Simulation summary

zircon (ZrSiO4), interstitial H (H_i) diffusion, path: the lowest for long-range travel along one line, charge +1
functional: r²SCAN
remark: not checked against measurements
minimum eigenvalue of ΔP_ij = P_ij(saddle) − ⟨P_ij(ground state)⟩, averaged over orientations, P being the elastic dipole tensor (positive for expansion): -1.7 eV
intermediate principal component of the activation elastic dipole, saddle point minus orientation-averaged ground state (positive if it expands the crystal): -0.6 eV
highest principal value of the activation elastic dipole tensor (saddle point minus orientation-averaged ground state, positive for expansion): 2.0 eV

an isolated pair of neutral Fe and Sn atoms, lowest electronic state found, head-on collision, by centre-of-mass energy
functional: scalar-relativistic PBE0
remark: not checked against measurements
distance of closest approach at 1000 eV: 0.613 Å
distance of closest approach at 3000 eV: 0.4391 Å

the reaction CH3CH(C)NC(CH3)N* → CH3C(N)N* + CH3CHC* on Co(0001)
functional: optB88-vdW//rev-vdW-DF2
remark: the same calculation in rev-vdW-DF2 missed its lab check
E_TS − E_IS, with the adsorbed reactant as initial state: 0.81 eV

monoclinic HfZrO4 (Pc, no. 7), Cr_Hf defect, alloy with ordered site occupancies, energetically preferred defect structure taken separately for each charge
functional: DD-r2SCAN
remark: the supercell may bias an open shell's anisotropy; not checked against measurements
minimum principal component of the elastic dipole tensor, charge state -1, Fermi level at the valence band maximum (positive for expansion): -4.4 eV
middle eigenvalue of the elastic dipole tensor, charge state -1, E_F at the valence band maximum (positive for lattice expansion): -3.2 eV
elastic dipole tensor, max. principal value (q = -1, E_F at VBM, > 0 for expansion): 3.3 eV

SiH2F2(ads) → SiH2F(ads) + F(ads) on the Ru(0001) surface
functional: harmonic transition-state theory on optB88-vdW//rev-vdW-DF2
remark: the same calculation in rev-vdW-DF2 missed its lab check on barriers; the path may rise further; it probably has a faster way to split; only an estimate, as no saddle converged; a reactant or product has no intact minimum
common logarithm of the rate constant of the back reaction in s⁻¹ per site, at 300 °C and unit coverages: 3.1

amorphous In-Ga-O with In:Ga = 3:1, In atom (bonded to 6 O at 2.12 to 2.45 Å), non-defective cell, melt-quench realization 2
functional: LAK on r2SCAN geometries
remark: such values missed their lab check, which had only other elements; a learned potential made the glass
C_Q(¹¹⁵In): -147 MHz

magnesium-doped HfO2 in the polar Pca2_1 phase, Mg on 3.12% of cation sites with compensating V_O on 1.56% of O sites, (111) layer strained biaxially by -1%, random alloy modelled by a single Hf31MgO63 SQS, no domain walls, long axis as 1 and polarization direction as 3, fluorite taken as the nonpolar reference
functional: r²SCAN
remark: not checked against measurements
elastic stiffness coefficient c11 (Voigt notation): 398 GPa
elastic stiffness coefficient c22 (Voigt notation): 411 GPa
elastic stiffness coefficient c33 (Voigt notation): 409 GPa
elastic stiffness coefficient c23 (Voigt notation): 136 GPa
elastic stiffness coefficient c13 (Voigt notation): 120 GPa
elastic stiffness coefficient c12 (Voigt notation): 154 GPa

CO2 on p(2×2)-O/Ir(111), 0.25 ML O in fcc hollows, molecular adsorbate, areal density 0.98 nm⁻²
functional: r2SCAN+rVV10
net atoms-in-molecules (Bader) charge on the adsorbate: 0.00 e
ΔWF on adsorption: -0.24 eV